amorphous Y2Si2O7 with one added Al atom, mean of per-cell minimum-energy sites
functional: DFT (r2SCAN)
remark: not checked against measurements; a learned potential made the glass; a charge between them is left out, as it didn't stay on the guest
(3+/1+) thermodynamic transition level above the valence band edge: 3.53 eV

an adatom of Sb on free-standing monolayer 1T-ZrSe2
functional: r2SCAN+rVV10
remark: depends on the cell's size; such values missed their lab check
(0/1-) thermodynamic transition level above the valence band edge: 0.90 eV
(0/1-) thermodynamic transition level below the conduction band edge: -0.06 eV
Fermi-level position of the 0/-1 charge-state transition, with the vacuum level as zero: -5.09 eV

beta-silicon carbide, Re substitutional on Si
functional: hybrid DFT (HSE06)
remark: spin-orbit coupling matters here, and is left out; less sure for a partly filled d or f shell
(2+/1+) thermodynamic transition level above the valence band edge: 0.32 eV
(2+/1+) thermodynamic transition level below the conduction band edge: 1.91 eV
(1+/0) thermodynamic transition level above the valence band edge: 2.07 eV
(1+/0) thermodynamic transition level below the conduction band edge: 0.16 eV

aluminum nitride (AlN), interstitial N neighboring a B substitutional on Al, ground-state configuration in each charge state
functional: hybrid DFT (HSE06)
remark: not checked against measurements
(0/1-) thermodynamic transition level above the valence band edge: 2.72 eV
pressure coefficient of the (0/-1) transition level relative to the valence band maximum: 3 meV/GPa
pressure derivative of the (0/-1) level depth below the conduction-band minimum: 41 meV/GPa